Crystal, Symmetry, Case, Theory, Result
Ga2Al2NP3, P3m1, "neutral N-on-Al antisite (next to 4 P), 32-atom cell, from the pure elements", PBEsol, defect formation energy 3.73 eV
LaCuCoP₂(100) surface, "I4̄m2, #119", 5.9 Å thin film, BLYP, calculated energy band gap 0.00 eV
MnAl₅Cd, "Ama2, #40", -, r2SCAN, Cd–neighbour distance averaged over the 11 closest atoms 2.899 angstrom
Mn₂ZnC(112̄0) surface, "R3̄m, #166", 4.2 Å thin film, PBEsol, WF 4.19 eV